Computed values

DFT (r2SCAN) run on TaRu₆Al₅ in C2/m, No. 12 finished: lattice constant a = 4.268 Å, lattice constant b = 12.75 Å, lattice constant c = 6.039 Å